Calculated properties

[r2SCAN + SOC] Sr₅V₃O₁₂Br in P6₃/m, #176: magnitude of the valence-band spin splitting = 0.00 meV, VB spin-splitting coefficient α = 0.00 eV Å, conduction band spin-splitting energy = 0.00 meV, conduction-band spin-splitting coefficient α = 0.00 eV Å
[r2SCAN+rVV10] KMgRhCl6 in P312: calculated Eg = 2.22 eV
[r2SCAN+U] KMgMoF6 in Imma: total magnetic moment per atom = 0.33 Bohr magnetons per atom
[HSE06] Na2Ni3Cl8 in R-3m: calculated Eg = 4.30 eV
[r²SCAN] Zr₃RhPt₂ZnIn₂ in Amm2, #38: average Bader volume per Zr atom = 14.2 Å3, average Bader volume per Rh atom = 20.5 Å3, average Bader volume per Pt atom = 25.3 Å3, average Bader volume per Zn atom = 14.5 Å3, average Bader volume per In atom = 19.5 Å3
[r2SCAN+rVV10] C₇H₅N₅O₃ in Pnma, #62: C–H nearest-neighbor distance = 1.08 Å, O–N nearest-neighbor distance = 1.23 Å, C–N nearest-neighbor distance = 1.29 Å, C–O nearest-neighbor distance = 1.35 Å
[r²SCAN] NiRuP in P4/nmm, #129: reflectivity (450 nm) = 46 %, reflectivity (550 nm) = 54 %, reflectivity (633 nm) = 56 %, reflectivity (650 nm) = 57 %
[r2SCAN+rVV10] ordered Cs₀.₅K₀.₃₇₅Li₀.₁₂₅Br in R3̄m, #166: E_f = -1.92 eV/atom